Computed values

compound  space group  case  experiment  theory  remark  result
Zr2Ge  I4/mmm  (100) surface plane, 3.9 Å thick film  -  HSE  -  calculated bandgap 0.0 eV
Nb2TiZr2N5  I4mm  (110) surface plane, 6.6 Å thick film  -  r²SCAN  doubtful: the cell's symmetry or starting geometry may have kept it from a lower structure  γ_surf 1.4 J/m^2
Sn6Mg5Ca  C2/m  (010) surface plane, 7.2 Å thick film  -  HSE  doubtful: it includes the strain energy of another functional's geometry  γ_surf 0.6 J/m^2
Ti6AlCdP  P-62c  -  -  r²SCAN  -  formation energy -0.5 eV atom⁻¹
Zn4Cu2Mg  I4/mmm  -  -  r²SCAN+D3(BJ)-ATM  -  N(E) within ~0.4 eV of EF 0.281 states/eV per atom
WCaO4  I41/a  -  shear modulus 37.4 GPa (scheelite, single crystal, 298 K, isotropic average), Young's modulus 96 GPa, C11 141 GPa (scheelite, single crystal, 298 K), C12 63.501 GPa (single crystal), C13 50.4 GPa (single crystal, 293 K), C33 128 GPa (single crystal, 293 K)  GGA-PBEsol  -  Voigt–Reuss–Hill shear modulus 28.47 GPa; Hill-averaged Young's modulus 76.50 GPa; elastic stiffness c11 142.1 GPa; elastic stiffness c12 70.42 GPa; elastic stiffness c13 45.97 GPa; elastic stiffness c33 128.7 GPa
Al3Pd2IrY3  P31m  substitutional Pt impurity at the Pd site, 1/6 substitution  -  optB88-vdW  -  N(E) within ~0.4 eV of EF 0.695 states/eV per atom
ordered RbBaAs0.5Sb0.5  P4mm  -  -  PET-OMat-S (machine-learned potential)  -  atomic volume 49 A^3/atom
Ag2Ca3Ba2  C2/m  -  -  r²SCAN  -  N(E) within ~0.2 eV of EF 0.855 states/eV per atom
ordered Sn0.375Ge0.3125Si0.3125  P3m1  substitutional As impurity at the Ge site (site 3 of 5), 1/15 substitution  -  r²SCAN  -  substitution energy 0.2 eV
Mo4VGeSi2  I4/mcm  (101) surface plane, 10.8 Å thick film  -  r²SCAN  -  WF 4.3 eV
MnLiKCl6  P312  neutral Cl self-interstitial, 27 atoms/cell  -  r²SCAN+rVV10  -  total magnetic moment per cell 10 Bohr magnetons; highest spin moment of any atom 3.406 Bohr magnetons
NiCoMo2  I4/mmm  neutral Mo-site vacancy, 32-atom supercell, referenced to the pure elements  -  GGA-PBEsol  -  defect formation energy 2.3 eV
C54 TiSi2  -  -  -  vdW-DF2  -  N(E) within ~0.4 eV of EF 0.372 states/eV per atom
Zn2Ni6C  Fm-3m  (111) surface plane, 16.6 Å thick film  -  r²SCAN  -  γ_surf 2.1 J/m^2
Al2PtSrSi  I4mm  (100) surface plane, 12.6 Å thick film  -  SCAN+rVV10  doubtful: it includes the strain energy of another functional's geometry  γ_surf 1.4 J/m^2
Ba4Ca3MgGe4  Pm  -  -  DFT-LDA  doubtful: it includes the strain energy of another functional's geometry  energy of mixing ΔE_mix (reference states: BaCaGe and BaMgGe, both in space group Pnma) 2.850 meV per atom
Mn2LaSiN  Cmcm  (100) surface plane, 5.7 Å thick film  -  N12  not the ground state; doubtful: it includes the strain energy of another functional's geometry  γ_surf 2.0 J/m^2
NiRhMg4  I422  (100) surface plane, 12.4 Å thick film  -  DFT-LDA  doubtful  N(E) within ~0.2 eV of EF 0.430 states/eV per atom
Sc5O2  C2/c  substitutional C impurity at the O site, x_C = 25%  -  GGA-PBEsol  -  N(E) within ~0.4 eV of EF 1.091 states/eV per atom
PdPt2Ti2  P4/mbm  -  -  r²SCAN  -  N(E) within ~0.4 eV of EF 0.619 states/eV per atom
ordered Cd0.5Zn0.5S0.5Se0.5  Pm  (010) surface plane, 6.0 Å thick film  -  GGA-PBEsol  -  EA 3.9 eV
In4CuPd2  R-3m  (10-11) surface plane, 3.6 Å thick film  -  r²SCAN+SOC  doubtful: it includes the strain energy of another functional's geometry  γ_surf 0.8 J/m^2
C40 NbSi2  -  (0001) surface plane, 6.6 Å thick film  -  DFT-LDA  -  N(E) within ~0.2 eV of EF 0.919 states/eV per atom
Sn2Ag4La3Ge2  C2/m  (110) surface plane, 19.4 Å thick film  -  HSEsol  doubtful: it includes the strain energy of another functional's geometry  γ_surf 1.2 J/m^2
NbInO4  P2/c  substitutional Zn impurity at the In site, 1/4 substitution  -  HSE  -  calculated max. energy gap near EF 4.081 eV; calculated energy of the lowest unoccupied state relative to the highest occupied state 0.312 eV; total magnetic moment per cell 1 Bohr magnetons; highest spin moment of any atom 0.397 Bohr magnetons
CdTe  Pnma  (001) surface plane, 15.3 Å thick film  bulk CdTe (F-43m): band gap 1.45 eV (298 K)  sX-LDA  -  calculated smallest valence-to-conduction band gap at the same k-point 1.558 eV
CaPtSi  P21/c  (010) surface, 5.7 Å film  -  MS1  -  WF 3.5 eV
NaCsPo  P4/nmm  (100) surface plane, 8.0 Å thick film  -  HSE  -  ⟨dNN⟩ 3.356 Å; distance between the top and bottom atomic planes of the slab 5.346 Å; shortest interatomic distance 3.053 Å
Au2Pd7Ta3  I4/mmm  neutral Au antisite on the Pd site (next to 2 Au, 6 Pd and 4 Ta), 24-atom supercell, referenced to the pure elements  -  r²SCAN+rVV10+SOC  doubtful: it includes the strain energy of another functional's geometry  defect formation energy 0.7 eV
PbSr4S5  I4/mmm  -  -  r²SCANh  -  calculated max. energy gap near EF 2.169 eV; calculated energy of the lowest unoccupied state relative to the highest occupied state 2.169 eV
InZn2Pt9  P4/mmm  neutral Zn-site vacancy, 24-atom supercell, referenced to the pure elements  -  r²SCAN  -  defect formation energy 2.2 eV